ωB97M-V/SMD//B3LYP-D4 gives the first transition state in the aqueous oxidation of the Ga-P bond of Ga(OH)2(H2O)-PH2 (a cluster model of GaP) by H2O2 with H3O⁺ (3 further explicit waters, etchant at 1 mol/L, its parts already together, multistep oxidation; at this point: P-O forms, O-O breaks and 2 H transfers) (remark: probably too high, as this functional overestimates saddles with a long O-O bond) a Ga-P WBO (bond to leaving group) of 0.93, an IAO charge on the central Ga atom of 1.15 e and an IAO charge on the leaving P of 0.04 e.

harmonic transition-state theory on r2SCAN+rVV10//rev-vdW-DF2 gives the reaction Ru(dmbd)(CO)3* → Ru(CH3C(CH)C(CH2)CH3)(CO)3* + H* on Ru(0001) precovered with 7.5 NH per nm² (1.59 nm² cell, dmbd: 2,3-dimethylbutadiene) (remark: the same calculation in rev-vdW-DF2 missed its lab check on clean surfaces' barriers; may be too fast, as any rise to the separated fragments isn't counted) a log10 k_f(200 °C) in s⁻¹ of 3.0, a log10 k_f(300 °C) in s⁻¹ of 5.0, a log10 k_f(400 °C) in s⁻¹ of 6.3 and a log10(s_r) at 300 °C, with s_r the reactive sticking coefficient without blocking by the layer of 0.0.

transition-state theory on ωB97M-V//r2SCAN+rVV10 predicts that the reaction AsH3 → AsH2* + H* (with the H going to the surface's N, opening one of the surface's Si-N bonds) on a-Si₃N₄ with 4.3 NH₂/nm² and 4.3 NH/nm² (in-plane cell area 1.16 nm², pressure of the gas 10 Pa) (remark: r2SCAN+rVV10 missed its lab check on sticking probabilities; its edge-sharing tetrahedra may be unusually reactive; one patch of a glass that a learned potential made; the product can fall back, so it assumes a further step that takes 1 s; the slab has a lower form) has a log10 of the net rate per site in s⁻¹ at 150 °C, for this reaction in the absence of competing ones of -12.4, a log10 of the net rate per site in s⁻¹ at 250 °C, for this reaction in the absence of competing ones of -12.3, a log10 of the net rate per site in s⁻¹ at 350 °C, for this reaction in the absence of competing ones of -12.1 and a log10 of the net rate per site in s⁻¹ at 450 °C, for this reaction in the absence of competing ones of -12.0.

rev-vdW-DF2//r2SCAN+rVV10 gives the reaction PH3(g) → PH2* + H* (dissociative adsorption) at two top atoms that surface each other across a trough (bare Si and bare Si) on otherwise H-terminated Si(110) (1.25 nm² simulation cell) (remark: not checked against measurements) a ΔE_ads before reaction (negative if bound) of -1.04 eV and an energy change on going from the separated reactants to the product of -2.48 eV.

DFT (r2SCAN) predicts that Rh on Zr's site in monoclinic ZrO2 (space group P21/c) (net spin 1 μB at charge -4 and 0 μB at charge -5, in a metastable form at charge -5) (remark: one charge is never the lowest (negative U); it has rearranged away from the named sites; one charge would lose its carrier to a band; this method missed its lab check) has a charge-state transition level (4-/5-) referenced to the VBM of 4.28 eV and a charge-state transition level (4-/5-) under the CBM of -0.12 eV.

rev-vdW-DF2 gives the band of the O-C stretch of CH3 bonded to O (mixed with the Si-O stretch of O bonded to C and Si; skeletal bend at Si bonded to four O; 8 modes per cell) on OCH₃-terminated α-cristobalite SiO₂(101) (4.9 OCH₃/nm²) (slab model with a cell area of 1.6 nm²) (remark: such values missed their lab check in r2SCAN+rVV10) a harmonic vibrational frequency (intensity-weighted average) of 1102 1/cm.

DFT (r2SCAN) gives a Zn atom (neighbours O at 1.92, 2.01 and 2.13 Å; H at 1.59 Å; nearest metal Zn at 2.86 Å; 1.59 Å from the defect) at interstitial H (charge -1; as H on metal; nearest metals Zn at 1.6 Å, Zn at 1.7 Å, In at 2.9 Å, In at 3.1 Å and Zn at 3.3 Å) in amorphous In-Ga-Zn oxide (In:Ga:Zn = 2:1:3) (remark: not checked against measurements; a learned potential made the glass; usually not the lowest form at this charge; without the cell's charged background, about 0.2 eV higher per unit of positive charge; with the core hole its sign may differ) a Zn 1s XPS binding energy shift (initial-state approximation) referenced to the mean of all Zn sites in the defect-free film of 0.68 eV and a change in the atom's initial-state Zn 1s binding energy on introducing the defect of -0.57 eV.

DFT (r2SCAN) gives a Ga atom (bonded to 4 O; 3.48 Å from the defect) at an O vacancy holding one H (charge -1; as H on metal; the missing O was bonded to 2 In and 1 Ga; nearest metals Zn at 1.7 Å, In at 2.0 Å, In at 2.5 Å, Zn at 3.0 Å and Ga at 3.5 Å) in amorphous InGaZnO4 (cooled at 270 K/ps) (remark: such values missed their lab check; a learned potential made the glass; it may ionize in a larger cell; metals trap two of the electrons, and in HSE06 such forms are almost never as stable as charge +1) a NQCC C_Q for Ga-71 of 19.4 MHz and a quadrupole asymmetry parameter η of 0.74.

r2SCAN+rVV10 predicts that ZnO (wurtzite), Ca content 33.3% of cation sites (zero stress, one Zn₃₂Ca₁₆O₄₈ SQS supercell, coherent switching path through the planar layered-hexagonal structure) has a V_TS per cation of 25.45 Å³, a c/a at the transition state of 1.283 and a calculated E_g (at the transition state) of 2.04 eV.

rev-vdW-DF2 predicts that Al(C2H5)2Cp adsorbed on Al-terminated Al3Ti(110) has a change in zero-point energy upon adsorption of 0 eV, a net Bader charge of the adsorbate of -0.61 e, a ΔΦ_ads at an area of 1.87 nm² per adsorbate of -0.20 eV and a highest harmonic vibrational frequency of the adsorbate of 3127 1/cm.

transition-state theory on r2SCAN+rVV10 gives the reaction C2H4(g) → C2H4* (addition to dangling bonds; one C atom bonds to each site) at the two atoms of one dimer (bare Ge and bare Ge) on otherwise H-terminated Si(001)-(2×1) (2.36 nm² simulation cell) (remark: this method missed its lab check on barriers) a log10 of the rate constant in s⁻¹ from the adsorbed state at 800 °C of 10.9 and a log10 of the rate constant in s⁻¹ from the adsorbed state at 1000 °C of 11.1.

DFT (LDA) gives GaN (wurtzite), Sb content 33.3% of cation sites (zero stress, one Ga₃₂Sb₁₆N₄₈ special quasirandom structure (SQS), single-domain) (remark: the same calculation in r2SCAN+rVV10 missed its lab check; functionals disagree widely) a piezoelectric strain constant d33 of -3.0 pm/V and an effective piezoelectric coefficient d33,f of a clamped film along c of -4.10 pm/V.

PBEsol + Landauer transport predicts that the RuAl(110)/C/RuAl(110) sandwich (CsCl-type RuAl, 3.2 C atoms per nm²) (stacking from bottom to top, close-packed rows parallel) (remark: the same calculation in r2SCAN missed its lab check on sharp joins of pure metals; an idealized interface; a lower structure may exist) has an areal resistance of 0.442 fΩ m², an average reflection probability R of 37.6 % and a ballistic Landauer conductance per unit area of 0.8511 ×10¹⁵ S/m².

r2SCAN+rVV10 gives a freestanding HfO₂ membrane with (211) faces and 5 cation layers, derived from the antipolar orthorhombic Pbca polymorph (orientation given in the axes of a 10.0 × 5.2 × 5.0 Å cell, both faces clean) (remark: this method missed its lab check) a cation layer 1–2 spacing change vs. bulk (layer 1 at surface, avg. of both sides) of 0.3 % and a cation layer 2–3 spacing change vs. bulk (layer 1 at surface, avg. of both sides) of 0.1 %.

HISS predicts that near-interfacial oxygen vacancy in the Al₂O₃/Si(001) system (lower Si(001)/a-Al₂O₃ interface (interface 2), 3.8 Å into the a-Al₂O₃, site bonded to 3 Al) (remark: one site in one model; includes a wider rearrangement of the stack; not converged with the cell's size; an unsure charge correction; a lower structure may be missing; the same calculation in HSE06 missed its lab check) has a (+2/0) charge transition level above the Si VBM of 0.59 eV.

DFT (r2SCAN) predicts that a free-standing 1.17 nm thick (110) film of Ta (space group Im3̄m, #229) (5 atomic layers thick, top surface covered by an ordered chlorine overlayer at 6.5 atoms nm⁻²) has an electronic density of states D(E_F) per atom of the conducting material of 1.15 states/(eV atom).